DFT results

one F atom on free-standing monolayer 1H-MoS2 with O in place of one S of the upper face, at the transition state for passing through by r2SCAN+rVV10 -> energy cost of deforming the sheet 1.98 eV, M_tot (spin) 1 Bohr magnetons
the gas-phase reaction Si(CH3)3(NHSi(CH3)3) + SiH3OH → Si(CH3)3(OSiH3) + Si(CH3)3(NH2), second reactant: a molecular model of a lone silanol, in its smallest model; surface modeled: silica by ωB97X-D3(BJ) -> distance between the newly bonded Si and O atoms in the first product 1.66 Å, Mayer bond order of the new Si-O bond in the first product 1.06, net atomic charge on the first product's reaction-site Si from Hirshfeld population analysis 0.46 e, length of the new hydrogen–nitrogen bond in the second reaction product 1.01 Å, Mayer's bond order for the new hydrogen-nitrogen bond in the second-listed product 0.95